{"formula": "Mo3Te4", "sg": "R-3", "case": "substitutional P impurity at the Te site (3-fold site), 1 of 16 replaced", "xc": "r2SCAN meta-GGA", "substitution energy E_sub [eV]": 0.94}
{"formula": "GaRbBr6", "sg": "P1", "case": "substitutional Te impurity at the Br site (site 3 of 6), 1 of 18 replaced", "xc": "PET-OMat-S (machine-learned potential)", "substitution energy E_sub [eV]": 2.30}
{"formula": "AuPdTi6", "sg": "Pm-3", "case": "substitutional Cu impurity at the Pd site, 1 of 4 replaced", "xc": "HSE06 hybrid DFT", "substitution energy E_sub [eV]": 1.45}
{"formula": "Ga2TaSr3O9", "sg": "P-3m1", "case": "substitutional Ge impurity at the Ga site, 1 of 4 replaced", "xc": "r2SCAN+SOC", "substitution energy E_sub [eV]": -1.45}
{"formula": "Al4CuNiRu2", "sg": "Cm", "case": "substitutional Pt impurity at the Ni site, 1 of 4 replaced", "xc": "r2SCAN+rVV10", "remark": "doubtful: it includes the strain energy of another functional's geometry", "substitution energy E_sub [eV]": -0.83}
{"formula": "Rh4ScLa2P3", "sg": "P-4m2", "case": "substitutional Sb impurity at the P site (8-fold site), 1 of 12 replaced", "xc": "r2SCAN meta-GGA", "substitution energy E_sub [eV]": 0.49}
{"formula": "Ca6IrAg5", "sg": "C2/m", "case": "Cd substituting for Ag (next to 8 Ca), 1 in 15", "xc": "SevenNet-l3i5 (machine-learned potential)", "substitution energy E_sub [eV]": 0.04}
{"formula": "AgC2N3", "sg": "Pnma", "case": "substitutional Mg impurity at the Ag site, 1 of 8 replaced", "xc": "DFT (PBEsol)", "remark": "doubtful: the cell isn't fully relaxed", "substitution energy E_sub [eV]": -2.17}
{"formula": "Sb2Te3", "sg": "Fdd2", "case": "substitutional Sn impurity at the Sb site, 1 of 12 replaced", "xc": "r2SCAN+SOC", "remark": "doubtful: it includes the strain energy of another functional's geometry", "substitution energy E_sub [eV]": -0.29}
{"formula": "ordered AlTeCl0.5I0.5", "sg": "Cm", "case": "substitutional Ti impurity at the Al site (next to 1 Cl), 1 of 12 replaced", "xc": "r2SCAN+D3(BJ)-ATM", "substitution energy E_sub [eV]": -0.10}
{"formula": "Cs3RbCu2P2", "sg": "Pm", "case": "Si substituting for P (10-fold site), 1 in 8", "xc": "DFT (PBEsol)", "substitution energy E_sub [eV]": 1.96}
{"formula": "HfPtSi", "sg": "Pnma", "case": "Sn substituting for Pt, 1 in 8", "xc": "HSE06 hybrid DFT", "remark": "doubtful: it includes the strain energy of another functional's geometry", "substitution energy E_sub [eV]": 4.45}
{"formula": "AgAu3", "sg": "I4/mmm", "case": "substitutional Li impurity at the Au site (site 1 of 2), 1 of 24 replaced", "xc": "r2SCAN+rVV10+SOC", "remark": "doubtful: it includes the strain energy of another functional's geometry", "substitution energy E_sub [eV]": -0.96}
{"formula": "GeSi5C5Sn", "sg": "P3", "case": "substitutional B impurity at the C site (site 2 of 3), 1 of 30 replaced", "xc": "MACE-MPA-0 (machine-learned potential)", "substitution energy E_sub [eV]": 0.21}
{"formula": "Pt12WMg3", "sg": "P4/mmm", "case": "substitutional Ca impurity at the Mg site (site 1 of 2), 1 of 6 replaced", "xc": "PET-MAD-S 1.6 (machine-learned potential)", "substitution energy E_sub [eV]": 0.16}
{"formula": "Y2IrRh", "sg": "Fm-3m", "case": "Ni substituting for Ir, 1 in 8", "xc": "r2SCAN meta-GGA", "substitution energy E_sub [eV]": 1.21}